Computed values

r²SCAN+rVV10 gives HexSH adsorbed on amorphous HfO2 with 6.7 OH per nm² (coverage 0.84 per nm², intact) (remark: one small patch, and a learned potential made the glass) a net atoms-in-molecules (Bader) charge on the adsorbate of 0.02 e and a vacuum level shift upon adsorption of -0.09 eV.
harmonic transition-state theory on RPBE//rev-vdW-DF2 predicts that the reaction Si2H6* → SiH3SiH2* + H* on Si-terminated CoSi2(111) precovered with 6.3 CH2CHCH2 per nm² (1.12 nm² cell) (remark: the surface itself rearranges; the search may have missed a lower arrangement of the layer; the barrier may be too low, as DFT didn't follow the whole path; a lower path may have been missed; the reactant is unbound in this method, so this means little) has a decadic logarithm of the forward rate coefficient in s⁻¹ at 200 °C of -16.5, a decadic logarithm of the forward rate coefficient in s⁻¹ at 300 °C of -11.7 and a decadic logarithm of the forward rate coefficient in s⁻¹ at 400 °C of -8.4.
RPBE//r²SCAN+rVV10 gives the reaction Al* + 3 F* + 2 Al(CH3)3(g) → Al vacancy + 3 AlF(CH3)2(g) at a top Al atom (originally bonded to 3 F and 3 O) on fluorinated α-Al$_{2}$O$_{3}$ (0001) surface with an F coverage of 10.2 nm⁻² (in a rebuilt form of the surface, 1.37 nm² cell) (remark: r2SCAN+rVV10 missed its lab check on which materials etch; the starting site has a lower form; the surface has many rebuilt forms, and lower ones may exist) an energy of the overall reaction per atom removed of 2.27 eV.
r²SCAN+rVV10 predicts that a vacancy of N at the 180° domain wall on (21-30) in wurtzite AlN (an IDB* with a kink every 2½ cells, whose step moves those kinks, charge +3, one defect per 82 Å² of wall) (remark: not checked against measurements; one structure has almost no gap; uncorrected for its images' field, which can attract the wall) has an energy of attraction between the defect and the domain wall (negative if they repel) of 0.524 eV and an abs(E$_{domain}$ 1 − E$_{domain}$ 2) of the defect of 0.000 eV.
PBE0-D3(BJ)//ωB97X-D3(BJ) predicts that gaseous Cl2O (name: dichlorine monoxide) (remark: not checked against measurements) has an IE_v of 10.72 eV, a vertical electron affinity of 1.20 eV, an adiabatic electron affinity (AEA) with a strongly stretched anion geometry of 2.66 eV and a VDE of the anion (substantial bond elongation) of 3.85 eV.
scalar-relativistic r²SCAN predicts that the isolated neutral Sr–Lu diatomic system (lowest electronic state found, positive if the Lu end is positive) has a dipole moment with the atoms 0.35 Å apart of -2.02 D, a dipole moment with the atoms 0.4 Å apart of 0.00 D, a dipole moment with the atoms 0.45 Å apart of 1.39 D, a dipole moment with the atoms 0.5 Å apart of 0.15 D, a dipole moment with the atoms 0.6 Å apart of -1.29 D and a dipole moment with the atoms 0.7 Å apart of -1.52 D.
ωB97M-V/SMD//B3LYP-D4 predicts that the reaction H$_{2}$O$_{2}$ + Zr(OH)$_{3}$(OHf(OH)$_{3}$) → Hf(OH)$_{3}$(OOH) + Zr(OH)$_{4}$ in aqueous solution (undissociated molecules at 1 mol/L in pure water, no explicit solvent) (remark: checked against only a few measurements) has a Δ$_{r}$G(25 °C) of 1.4 kJ mol⁻¹ and an electronic reaction energy ΔE of 18.9 kJ mol⁻¹.
harmonic transition-state theory on RPBE//rev-vdW-DF2 gives the reaction BN* → B* + N* on Ni/Si-terminated NiSi(111) (remark: the barrier may be far too high, as the path may not begin at the reactant's lowest pose) a decadic logarithm of the forward rate coefficient in s⁻¹ at 200 °C of -2.4, a decadic logarithm of the forward rate coefficient in s⁻¹ at 300 °C of 0.4 and a decadic logarithm of the forward rate coefficient in s⁻¹ at 400 °C of 2.3.
PBEsol on HSE06 geometries gives an interstitial oxygen atom (O$_\text{i}$) in beta-N$_{4}$Si$_{3}$ (charge -1, spin 1/2, about Cs symmetry) (remark: this charge is never the stable one) a spin population summed over all N atoms of 0.33 electrons, a spin population summed over all O atoms of 0.67 electrons and a spin population summed over all Si atoms of 0.00 electrons.
rev-vdW-DF2 on r²SCAN+rVV10 geometries predicts that a single Cu atom on free-standing graphene with a six-atom hole (one ring) (remark: the same calculation in r2SCAN+rVV10 missed its lab check) has an E$_{b}$ at the lowest-energy site, relative to the free atom (positive = bound) of 5.42 eV and a most favourable site energy, adatom on the perfect sheet taken as zero of -5.04 eV.
r²SCAN+rVV10 gives a free-standing rutile (P42/mnm) TiO$_{2}$(110) slab with 4 cation layers (2×1 cell, with 2 × (O added as a peroxide) on each face per 38 Å² cell) (remark: the same calculation in HSE06 missed its lab check; the k-mesh can miss a band edge) an ionization energy (IE) from the bulk VBM to the mean vacuum level of the two faces of 7.74 eV.
r2SCAN predicts that orthorhombic BiO$_{4}$Re (space group Cmcm, orthorhombic) (r2SCAN structure, axes a < c < b) has a ρ₀λ product along a (constant mean free path approximation) of 13.7 ×10⁻¹⁶ Ω m², a b-axis ρ₀λ figure of merit in the constant-mean-free-path approximation of 750 ×10⁻¹⁶ Ω m², a ρλ along the c axis at constant λ of 19.0 ×10⁻¹⁶ Ω m² and a ρλ product (constant mean free path, from the direction-averaged conductivity) of 23.7 ×10⁻¹⁶ Ω m².
rev-vdW-DF2 gives the dissociation of MoO(OH)N* into MoON* and OH* on Mo/N-terminated β-Mo$_{2}$N(001) a TS Mo···O distance (bond cleavage) of 2.49 Å, a transition-state imaginary-mode wavenumber with immobile slab atoms, sign dropped of 182 1/cm, a net Bader charge on the adsorbate in the activated complex of -1.49 e and a zero-point energy correction to the forward activation energy of -0.01 eV.
rev-vdW-DF2 predicts that the reaction SiF4* → SiF3* + F* on Mo(110) precovered with 14.3 Si per nm² (1.12 nm² cell) (remark: not checked against measurements) has a Δ$_{r}$E for separately adsorbed species of -0.18 eV.
RPBE at r²SCAN's lattice predicts that a hydrogen–hydrogen defect pair (H$_\text{i}$–H$_\text{i}$) in cubic C (space group Fd$\bar{3}$m, cubic) (charge 0, C3v symmetry) has a 2nd shortest d(H–C) at the defect of 1.027 Å and a defect bond length d_H-C (shortest) of 1.024 Å.
PBEsol on rescaled r²SCAN geometries gives a free-standing 2.35 nm thick (110) film of Nb (space group Im-3m) (10 atomic layers) (remark: this method missed its lab check on elements' work functions) a WF of 4.60 eV.
r2SCAN gives an intact O$_{2}$ molecule in the interstitial space of amorphous In–Ga–Zn oxide (In/Ga/Zn = 1/1/4) (charge -2, as a peroxide ion, with O bonded to Ga at 1.98 Å, In at 2.17 Å, and O bonded to Zn at 1.98 Å, Zn at 2.06 Å) (remark: a learned potential made the glass) an O–O bond distance of 1.480 Å, a maximum harmonic wavenumber ν̃_max of the defect atoms, host held fixed of 865 1/cm and a mean Bader atomic charge Q$_{B}$ of the specified O atoms of -0.71 e.
r2SCAN gives a Ga atom (bonded to 4 O; 3.88 Å from the defect) at an O vacancy holding one H (charge +1; as H on metal; the missing O was bonded to 2 Ga and 1 Zn; nearest metals Zn at 2.0 Å, Ga at 2.5 Å, Ga at 3.3 Å, In at 3.6 Å and In at 3.7 Å) in amorphous InGaZnO4 of low density (4.75 g/cm³) (remark: not checked against measurements; a learned potential made the glass; includes a lasting rearrangement of the glass; without the cell's charged background, about 0.2 eV higher per unit of positive charge; with the core hole its sign may differ) an initial-state Ga 1s core-level binding energy shift relative to the Ga average in the defect-free film of 0.18 eV and a Ga 1s binding energy shift in the initial-state approximation, relative to the same atom without the defect of 0.02 eV.
r²SCAN+rVV10 gives a vacuum-separated ZrO$_{2}$ (010) slab containing 2 cation planes and constructed from the non-centrosymmetric orthorhombic structure (space group Pca2_1) (polar axis c, with 2 H2O taken up on each face per 27 Å² cell) (remark: not checked against measurements) a ratio of mid-film to bulk polar displacement along the bulk polar direction of 97 %, an in-plane polar displacement of cations relative to anions at the film centre (magnitude) of 0.280 Å and an out-of-plane polar displacement of cations relative to anions at the film centre (magnitude) of 0.000 Å.
RPBE//rev-vdW-DF2 gives the reaction Ru(acac)* + H* → Ru* + Hacac* on Ru/Si-terminated CsCl-type RuSi(110) (Hacac: acetylacetone (enol), acac: acetylacetonate) (remark: only an estimate, as no saddle converged) an activation energy E$_{a}$ (reference: reactants adsorbed separately) of 2.08 eV.
r²SCAN ΔSCF gives a fluorine–carbon defect pair (F$_\text{i}$–C$_\text{Si}$) in Si (charge -1, atom: C with 4 Si at 1.97 to 2.07 Å and 1 F at 2.46 Å, part of the defect) (remark: such values missed their lab check; one k-point can split like atoms by about 0.3 eV) a C 1s XPS chemical shift vs. C on the Si site (q = 0) of -0.72 eV, a C 1s initial-state CLS vs. C_Si (q = 0) of -0.75 eV and a core-hole screening contribution to the C 1s binding-energy shift with respect to substitutional C_Si with charge 0 of 0.03 eV.
rev-vdW-DF2 predicts that the band of the bend of OH bonded to Si (mixed with the Si-O stretch of OH bonded to Si; motion of the slab's own bonds; the higher in wavenumber of 2 such; one mode per cell) at the reacting site before the step O-H* + SiPh(OMe)3 → O-SiPh(OMe)2* + MeOH on amorphous SiO$_{2}$ surface carrying 4.1 × 10¹⁴ OH/cm² (1.5 nm² cell) (remark: such values missed their lab check in r2SCAN+rVV10; one small patch, and a learned potential made the glass; less sure, as it couples to atoms that were held) has a wave number (harmonic) of 852 1/cm.
PBEsol gives cubic Cu$_{2}$HfIn (space group Fm$\bar{3}$m, cubic) (remark: not checked against measurements) a ρλ at constant λ of 12.3 ×10⁻¹⁶ Ω m².
transition-state theory with Eckart tunneling on PW6B95-D3(BJ)//ωB97X-D3(BJ) gives the gas-phase reaction CH3CH2OH + cyclo[OSiH2OSiH2] → CH3CH2OSiH2OSiH2OH (second reactant: a molecular model of a siloxane ring of two Si; surface modeled: silica) (remark: not checked against measurements) a log10 of the bimolecular rate constant in cm³/(molecule·s) at 100 °C (high-pressure limit) of -18.0, a log10 of the bimolecular rate constant in cm³/(molecule·s) at 200 °C (high-pressure limit) of -17.3, a log10 of the bimolecular rate constant in cm³/(molecule·s) at 300 °C (high-pressure limit) of -16.8 and a log10 of the bimolecular rate constant in cm³/(molecule·s) at 400 °C (high-pressure limit) of -16.4.